[HSE06 on r2SCAN geometries] low-density a-InGaZnO4 (ρ = 5.53 g/cm³), In atom (bonded to 5 O; 3.78 Å from the defect) at an O vacancy (charge +2; the missing O was bonded to 2 Ga and 1 Zn; nearest metals Ga at 1.8 Å, Zn at 2.0 Å, Ga at 2.1 Å, Ga at 3.3 Å and Ga at 3.7 Å) (remark: such values missed their lab check, which had only other elements; a learned potential made the glass): ¹¹⁵In nuclear quadrupole coupling constant (C_Q) = 349 MHz